Computed values

Ca3CoMnO6 (space group R-3c, No. 167) by r2SCAN0 => net magnetic moment 0.55 μB/atom
Co3PdNi2 (space group P3m1, No. 156), (11-20) face, 6.3 Å thick layer by HSE06 hybrid DFT => net magnetic moment 1.39 μB/atom
YCo2Zn (space group R3m, No. 160), (11-20) face, 8.0 Å thick layer by r2SCAN meta-GGA => net magnetic moment 0.65 μB/atom
RuCo2Ni (space group R3m, No. 160), (11-20) face, 3.8 Å thick layer by r2SCAN meta-GGA => net magnetic moment 1.54 μB/atom